According to DFT-r2SCAN, Ba$_2$Ta$_6$O$_{15}$(SeO$_3$)$_2$ (space group C2/m) has a mean on site force constant (Ba) of 82 N/m, a mean on site force constant (Ta) of 540 N/m, a mean on site force constant (Se) of 534 N/m and a mean on site force constant (O) of 234 N/m.
According to DFT-r2SCAN, Y5Ir2O12 (space group C2/m) has a mean on site force constant (Y) of 201 N/m, a mean on site force constant (Ir) of 647 N/m and a mean on site force constant (O) of 185 N/m.
At the DFT-r2SCAN level, Ba5Ti2N6 (space group P-1) shows a mean on site force constant (Ba) of 90 N/m, a mean on site force constant (Ti) of 431 N/m and a mean on site force constant (N) of 151 N/m.
According to r2SCAN+rVV10, K$_6$CoS$_4$ (space group P6$_3$mc) has a mean on site force constant (K) of 37 N/m, a mean on site force constant (Co) of 110 N/m and a mean on site force constant (S) of 73 N/m.